compound  symmetry  system  theory  remark  result
Mg$_2$Hg$_2$STe$_3$  Pmm2  -  DFT-LDA  -  average volume per atom 30.4 Å³ per atom
yellow-phase CsPbI$_3$(010) surface  -  4.8 Å thick film  GGA-PBEsol  -  nearest-neighbor distance averaged over all atoms 3.133 Å; extent of the slab's atomic coordinates along the surface normal 5.340 Å; shortest interatomic distance 2.940 Å
Bi4SSe3Te2  C2/m  sheet, 1 layer  optB86b-vdW  -  electron affinity (EA) 4.91 eV
ordered ZrS$_{1.5}$Se$_{0.5}$  -  2D sheet  r²SCAN  doubtful  electron affinity (EA) 5.30 eV